{"formula": "free-standing Hf0.5Zr0.5O2 slab (parent phase: monoclinic P21/c, orientation: (100), cation layers: 6)", "case": "Hf and Zr alternating plane by plane, 1 surface O swapped for 2 F apiece on each side of a cell of area 27 Å²", "xc": "r²SCAN+rVV10", "remark": "not checked against measurements", "mean bond length of F bound to 1 cation (at the surface) [Å]": 1.90, "mean Bader charge of F bound to 1 cation (at the surface) [e]": -0.68, "mean bond length of F bound to 2 cations (at the surface) [Å]": 2.10, "mean Bader charge of F bound to 2 cations (at the surface) [e]": -0.74, "mean bond length of O bound to 2 cations (at the surface) [Å]": 1.96, "mean Bader charge of O bound to 2 cations (at the surface) [e]": -1.19}